DFT results

When ZnRuAc2 [No. 38] is calculated with r2SCAN with the coupling to phonons, the Sommerfeld coefficient γ in r2SCAN is 17.56 mJ/(mol K²).
We ran r2SCAN on Tl6LuLi [No. 225] and found that its magnetic moment is 0.0 μB per atom.
When Na2Pb2O5 [Cmcm] (temperature: 300) is calculated with Boltzmann equation in r2SCAN, the mean lattice thermal conductivity in r2SCAN at 300 K is 3.56 W/(m K), the lattice thermal conductivity in its worst direction at 300 K by the Boltzmann equation in r2SCAN is 1.59 W/(m K), the ratio of the best direction's lattice thermal conductivity to the worst's at 300 K by the Boltzmann equation in r2SCAN is 4.28, the mean width of the phonons, as a share of their frequency, in r2SCAN at 300 K is 3.9 % and the share of the lattice thermal conductivity that is tunnelling between modes at 300 K by the Boltzmann equation in r2SCAN is 10 %.
We ran PBEsol on pyrite-type rhodium diselenide and found that its resistivity at 300 K of a square wire 8 nm wide is 75.9 μΩ cm.
We ran PBEsol on Al2ZrB4 [No. 71] and found that its theoretical band gap is 0.0 eV.
We ran HSE06 on ScOCl (scandium oxide chloride) [No. 59] and found that its theoretical band gap is 6.0 eV.
When LuSi3 [No. 63] is calculated with r2SCAN+rVV10, the formation energy is -0.3 eV per atom.
We ran r2SCAN on PdPb [P63/mmc] and found that its share of sunlight that a flat surface absorbs is 25 %, its plasmonic quality −ε1/ε2 at 633 nm is 1.66, its reflectance at 633 nm is 78 %, its transmittance of daylight through a film 10 nm thick is 35 %, its contrast of the reflectance between polarisations at 633 nm is 13 points and its ratio of the second-greatest to the greatest of the three principal plasma energies is 1.
When NbTe4I [No. 12] is calculated with r2SCAN+D4, the density is 5.85 g/cm³ and the energy above competing phases is 12 meV/atom.
We ran r2SCAN on PbNb2O6 (lead niobate) [No. 15] and found that its formation energy is -2.6 eV per atom.
We ran r2SCAN+U on CoNi4O5 [No. 87] and found that its volume is 9 Å³ per atom.
We ran r2SCAN on Sn2NiBaSb [No. 107] and found that its phonon-limited resistivity at 300 K along the best direction in r2SCAN is 14.22 μΩ cm, its ratio of the highest to the lowest resistivity by direction in r2SCAN is 4.91, its phonon-limited resistivity at 77 K by Ziman's formula in r2SCAN is 3.79 μΩ cm, its rise of the phonon-limited resistivity with temperature at 300 K in r2SCAN is 0.348 % per K, its Drude lifetime of the electrons at 300 K in r2SCAN is 16.3 fs and its plasma energy in r2SCAN is 3.94 eV.
When Mn2Cs3GeCl9 [No. 38] is calculated with r2SCAN+rVV10 (remark: or more), the hole mass in the heaviest direction is 50 mₑ.
When Hf2Ta2Cu3 [P6/mmm] is calculated with r2SCAN, the density is 13.41 g/cm³, the cohesive energy is 5.82 eV/atom and the states at Fermi level is 0.85 per eV per atom.
We ran r2SCAN on Be4Ni3Co [No. 229] and found that its phonon-limited resistivity at 300 K along the best direction in r2SCAN is 3.67 μΩ cm, its ratio of the highest to the lowest resistivity by direction in r2SCAN is 1, its phonon-limited resistivity at 77 K by Ziman's formula is 0.24 μΩ cm, its rise of the phonon-limited resistivity with temperature at 300 K in r2SCAN is 0.46 % per K, its Drude lifetime of the electrons at 300 K in r2SCAN is 50.0 fs and its plasma energy in r2SCAN is 5.17 eV.
We ran r2SCAN on LiSb2 [P4/mmm] and found that its volume is 24 Å³ per atom.